compound, space group, system, method, remark, maximum zone-center phonon frequency (no LO-TO splitting) [cm-1]
Cs2Na2HgAs2, R-3m, -, DFT-LDA, without LO-TO splitting, 270
Hg2GeSiSb4, I-4, -, r²SCAN, without LO-TO splitting, 317
Pd2Ni2GeSi, P4mm, -, MACE-MPA-0 (machine-learned potential), without LO-TO splitting, 395
TaW2NbP4, P-6m2, -, PET-OMat-S (machine-learned potential), without LO-TO splitting, 429
CsKAuP, P21/m, at 4 GPa, GGA-PBEsol, without LO-TO splitting, 339
V2Al, Cmcm, +3% biaxial strain in the (010) plane, r²SCAN, without LO-TO splitting, 383
BaPt4Cd, F-43m, +1% biaxial strain in the (001) plane, r²SCAN, without LO-TO splitting, 192
Al3PN2, P3m1, -, PET-OMAD-S (machine-learned potential), without LO-TO splitting, 713
Cs2LiAlF6, P-3m1, on the lattice of Cs2LiRhF6, r²SCAN, without LO-TO splitting, 650
CdHg4SeTe4, R3m, -, SevenNet-l3i5 (machine-learned potential), without LO-TO splitting, 164
Sr2CoZnO2Se2, P3m1, -0.5% uniaxial strain along [11-20], GGA-PBEsol, "not the ground state; doubtful: the k-mesh, or the interpolation on it, may be too coarse; without LO-TO splitting", 618
AgBiOSe, P4/nmm, -, r²SCAN, without LO-TO splitting, 411